With DFT (r2SCAN), we obtain for O$_{3}$SZn$_{4}$ [I$\bar{4}$2m, tetragonal] (+1.6% uniaxial strain along [110]) an electron band mass of 0.18 mₑ.
With optB88-vdW, we obtain for Ag$_{2}$Ba$_{2}$InS$_{2}$Se$_{4}$Y [C2/m, monoclinic] an electron band mass of 0.18 mₑ.
Calculations on Cs2InCl5 [P4/mmm] (+1% uniaxial strain along [100], other dimensions held) with DFT (r2SCAN) yield an electron band mass of 0.66 mₑ.
With DFT (r2SCAN), we obtain for HBr phase III [Cmc21] (+2.4% biaxial strain in the (001) plane, other dimensions held) an electron band mass of 0.39 mₑ.